We ran MACE-MPA-0+D3(BJ) (machine-learned potential) on GaIn₅As₃PSb₂ (P1, no. 1) and found that its formation energy is -0.13 eV per atom.